Pb(SCN)2 in C2/c, monoclinic by r²SCAN -> D_calc 4.04 g/cm³, energy above the lowest-energy combination of other phases 250 meV per atom, atomisation energy per atom 4.74 eV per atom [measured: density = 3.82 g/cm³ (given as specific gravity)]
BaBiO2Cl in Cmcm, orthorhombic by DD-r2SCANH with spin-orbit coupling -> lowest direct band-to-band transition energy minus band gap in DD-r2SCANH 0.03 eV